Computed values

According to GGA-PBEsol, Ti4Cu3 (space group I4/mmm) has a formation energy of -0.12 eV atom⁻¹.
According to r²SCAN, Ge3Sn8C (space group P3m1) has a formation energy of 0.31 eV atom⁻¹.
According to PET-OMat-S+D3(BJ) (machine-learned potential), Cd2SnGeP4 (space group Aem2) has a formation energy of -0.05 eV atom⁻¹.
According to PET-OMat-S (machine-learned potential), Sn2AgNi4Sb (space group I4/mmm) has a formation energy of 0.17 eV atom⁻¹.
At the HSE level, V3S2Te4 (space group P3m1) (remark: doubtful: it includes the strain energy of another functional's geometry) shows a formation energy of -0.58 eV atom⁻¹.
According to r²SCAN, AlMg5Ag4 (space group P4/mmm) has a formation energy of -0.17 eV atom⁻¹.
According to RPA@PBEsol, Mn4HfSc (space group P4/mmm) (remark: doubtful: it includes the strain energy of another functional's geometry) has a formation energy of 0.06 eV atom⁻¹.
According to LDA, Mg2Cd2S2TeSe (space group Pm) has a formation energy of -0.91 eV atom⁻¹.
According to MACE-MPA-0 (machine-learned potential), Fe4VTi3 (space group P4/mmm) has a formation energy of -0.33 eV atom⁻¹.
At the BEEF-vdW level, Co4NbB2 (space group Cmmm) (spins ferromagnetic) (remark: doubtful: it includes the strain energy of another functional's geometry) shows a formation energy of -0.28 eV atom⁻¹.
According to r2SCAN+D3(BJ), C42H24N16S2 (space group P-1) has a formation energy of 0.12 eV atom⁻¹.
According to r2SCAN+rVV10, PtWSe2Te2 (space group P-3m1) has a formation energy of -0.15 eV atom⁻¹.
At the r2SCAN+D3(BJ) level, NbOBr2I (space group C2) (remark: doubtful: it includes the strain energy of another functional's geometry) shows a formation energy of -1.64 eV atom⁻¹.
According to SevenNet-l3i5 (machine-learned potential), NaLi2Ba3SbBi2 (space group Imm2) has a formation energy of -0.83 eV atom⁻¹.
At the GGA-PBEsol level, Pt2ZrLaGe2 (space group P-3m1) shows a formation energy of -1.05 eV atom⁻¹.
At the LAK level, Sc2SnN3 (space group P-3m1) (remark: doubtful: it includes the strain energy of another functional's geometry) shows a formation energy of -1.10 eV atom⁻¹.